Crystal; Symmetry; Case; Functional; Remark; Result
monoclinic hafnia; -; W substitutional on Hf next to a Si substitutional on Hf, charge -2, spin 1, about C1 symmetry, nucleus: O with 3 Hf at 2.07 to 2.12 Å, 3.84 Å from the atom with the most spin; PBEsol on HSE06 geometries; may be spin-contaminated; "a_iso(¹⁷O) 19.9 MHz; ¹⁷O anisotropic HFCC A_aniso (A∥ = A_iso + 2A_aniso) 2.23 MHz; ¹⁷O quadrupole coupling constant 0.74 MHz; spin-up minus spin-down electron count in the atom's Voronoi cell -0.048 electrons"
magnesia (MgO); -; Na substitutional on Mg next to a B substitutional on Mg, charge +1, spin 1/2, about C1 symmetry, nucleus: O with 4 Mg at 2.02 to 2.15 Å and 1 Na at 2.27 Å, with the most spin; HSE06 hybrid DFT; -; "a_iso(¹⁷O) -36.9 MHz; ¹⁷O anisotropic HFCC A_aniso (A∥ = A_iso + 2A_aniso) -116 MHz; ¹⁷O quadrupole coupling constant -14.9 MHz; asymmetry of the EFG tensor 0.09; spin-up minus spin-down electron count in the atom's Voronoi cell 0.778 electrons; s contribution to the site's PAW-sphere spin magnetisation 0.010 electrons"
α-aluminum oxide; R-3c; Ag interstitial, charge 0, spin 1/2, about C3 symmetry, nucleus: O with 4 Al at 1.86 to 1.99 Å, 3.39 Å from the atom with the most spin, mean of 3 alike; HSE06 hybrid DFT; this charge is never the stable one; "a_iso(¹⁷O) -7.22 MHz; ¹⁷O anisotropic HFCC A_aniso (A∥ = A_iso + 2A_aniso) -0.61 MHz; ¹⁷O quadrupole coupling constant 2.43 MHz; asymmetry of the EFG tensor 0.42; spin-up minus spin-down electron count in the atom's Voronoi cell 0.006 electrons; s contribution to the site's PAW-sphere spin magnetisation 0.001 electrons"
monoclinic zirconium dioxide; P2₁/c; O-site vacancy next to an Y substitutional on Zr, charge 0, spin 1/2, on the O site with 3 Zr at a mean 2.09 Å, about C1 symmetry, nucleus: O with 3 Zr at 2.11 to 2.30 Å and 1 Y at 2.29 Å, 4.52 Å from the atom with the most spin; HSE06 hybrid DFT; -; "a_iso(¹⁷O) -5.16 MHz; ¹⁷O anisotropic HFCC A_aniso (A∥ = A_iso + 2A_aniso) -3.16 MHz; ¹⁷O quadrupole coupling constant 1.52 MHz; asymmetry of the EFG tensor 0.23; spin-up minus spin-down electron count in the atom's Voronoi cell 0.045 electrons; s contribution to the site's PAW-sphere spin magnetisation 0.001 electrons"
ordered Hf₀.₅Zr₀.₅O₂; Pc; Sc substitutional on Hf next to an Al substitutional on Zr, polar orthorhombic phase, Hf and Zr in alternate (001) planes, charge -1, spin 1/2, about C1 symmetry, nucleus: O with 1 Al at 1.94 Å, 1 Sc at 2.41 Å and 1 Zr at 2.41 Å, with the most spin; r²SCAN on HSE06 geometries; "this charge is never the stable one; in a test radical the isotropic part was over 25% off the all-electron value"; "a_iso(¹⁷O) -98.6 MHz; ¹⁷O anisotropic HFCC A_aniso (A∥ = A_iso + 2A_aniso) -120 MHz"
hafnium orthosilicate (HfSiO₄); I4₁/amd; vanadium substitutional on Hf, charge 0, spin 1/2, about D2d symmetry, nucleus: O with 1 Si at 1.63 Å and 2 Hf at 2.12 to 2.26 Å, 4.33 Å from the atom with the most spin, mean of 8 alike; PBEsol on HSE06 geometries; -; "a_iso(¹⁷O) -0.34 MHz; ¹⁷O anisotropic HFCC A_aniso (A∥ = A_iso + 2A_aniso) -0.21 MHz; spin-up minus spin-down electron count in the atom's Voronoi cell 0.001 electrons"
argutite (germania); -; Au substitutional on Ge, charge -1, spin 1, about D2h symmetry, nucleus: O with 2 Ge at 1.82 to 1.84 Å and 1 Au at 2.08 Å, 2.08 Å from the atom with the most spin, mean of 4 alike; HSE06 hybrid DFT; -; "a_iso(¹⁷O) -50.0 MHz; ¹⁷O anisotropic HFCC A_aniso (A∥ = A_iso + 2A_aniso) -13.5 MHz; ¹⁷O quadrupole coupling constant 8.31 MHz; asymmetry of the EFG tensor 0.43; spin-up minus spin-down electron count in the atom's Voronoi cell 0.151 electrons; s contribution to the site's PAW-sphere spin magnetisation 0.012 electrons"
cubic Y2O3; Ia-3; Fe on Y's site, charge +2, spin 3/2, on the Y site with 6 O at a mean 2.28 Å, about S6 symmetry, nucleus: O with 1 Fe at 1.94 Å and 3 Y at 2.39 to 2.42 Å, 1.94 Å from the atom with the most spin, mean of 6 alike; DD-PBE0 on HSE06 geometries; -; "a_iso(¹⁷O) -4.70 MHz; ¹⁷O anisotropic HFCC A_aniso (A∥ = A_iso + 2A_aniso) 7.25 MHz; ¹⁷O quadrupole coupling constant -7.50 MHz; spin-up minus spin-down electron count in the atom's Voronoi cell -0.058 electrons"
hexagonal lanthana; -; Co substitutional on La, charge +2, spin 3, about Cs symmetry, nucleus: O with 1 Co at 1.79 Å and 3 La at 2.61 to 2.77 Å, 1.79 Å from the atom with the most spin; HSE06 hybrid DFT; a lower, rearranged state exists; "a_iso(¹⁷O) -11.7 MHz; ¹⁷O anisotropic HFCC A_aniso (A∥ = A_iso + 2A_aniso) 1.87 MHz; ¹⁷O quadrupole coupling constant 2.20 MHz; asymmetry of the EFG tensor 0.58; spin-up minus spin-down electron count in the atom's Voronoi cell 0.451 electrons; s contribution to the site's PAW-sphere spin magnetisation 0.011 electrons"
IGZO (InGaZnO₄); P2/m; Rh substitutional on Ga, Ga and Zn ordered in rows, charge -1, spin 1/2, about Cs symmetry, nucleus: O with 2 Zn at 1.92 Å, 1 Ga at 1.96 Å and 1 Rh at 2.25 Å, 2.25 Å from the atom with the most spin; DD-PBE0 on HSE06 geometries; -; "a_iso(¹⁷O) -71.7 MHz; ¹⁷O anisotropic HFCC A_aniso (A∥ = A_iso + 2A_aniso) -14.3 MHz; ¹⁷O quadrupole coupling constant -0.64 MHz; spin-up minus spin-down electron count in the atom's Voronoi cell 0.088 electrons"
alpha-quartz silicon dioxide; P3₂21; P substitutional on Si next to a Hf substitutional on Si, charge 0, spin 1/2, about C1 symmetry, nucleus: O with 1 Si at 1.63 Å, 1 P at 1.73 Å and 1 Hf at 2.82 Å, 1.73 Å from the atom with the most spin; HSE06 hybrid DFT; this charge is never the stable one; "a_iso(¹⁷O) -161 MHz; ¹⁷O anisotropic HFCC A_aniso (A∥ = A_iso + 2A_aniso) -27.8 MHz; ¹⁷O quadrupole coupling constant -6.00 MHz; asymmetry of the EFG tensor 0.54; spin-up minus spin-down electron count in the atom's Voronoi cell 0.174 electrons; s contribution to the site's PAW-sphere spin magnetisation 0.018 electrons"
monoclinic gallium(III) oxide; -; In substitutional on Ga next to a Ca substitutional on Ga, charge 0, spin 1/2, on the Ga site with 6 O at a mean 2.00 Å and the Ga site with 6 O at a mean 2.00 Å, about C1 symmetry, nucleus: O with 3 Ga at 1.84 to 1.97 Å, 2.79 Å from the atom with the most spin; DD-PBE0 on HSE06 geometries; -; "a_iso(¹⁷O) -13.0 MHz; ¹⁷O anisotropic HFCC A_aniso (A∥ = A_iso + 2A_aniso) -10.0 MHz; ¹⁷O quadrupole coupling constant 4.32 MHz; spin-up minus spin-down electron count in the atom's Voronoi cell 0.055 electrons"
rutile TiO2; P42/mnm; Ta on Ti's site, charge 0, spin 1/2, about C2v symmetry, nucleus: O with 3 Ti at 1.86 to 2.03 Å, 2.03 Å from the atom with the most spin, mean of 2 alike, the higher in isotropic coupling's size of 2 such; DD-PBE0 on HSE06 geometries; the defect's images may have set the spin's place; "a_iso(¹⁷O) 5.32 MHz; ¹⁷O anisotropic HFCC A_aniso (A∥ = A_iso + 2A_aniso) -2.43 MHz; spin-up minus spin-down electron count in the atom's Voronoi cell 0.012 electrons"
zirconium orthosilicate (ZrSiO₄); I4₁/amd; Al substitutional on Si next to an Al substitutional on Si, charge -1, spin 1/2, about Cs symmetry, nucleus: O with 1 Al at 1.73 Å and 2 Zr at 2.05 to 2.20 Å, 2.78 Å from the atom with the most spin, mean of 2 alike; PBEsol on HSE06 geometries; this charge is never the stable one; "a_iso(¹⁷O) -3.47 MHz; ¹⁷O anisotropic HFCC A_aniso (A∥ = A_iso + 2A_aniso) -10.8 MHz; spin-up minus spin-down electron count in the atom's Voronoi cell 0.070 electrons"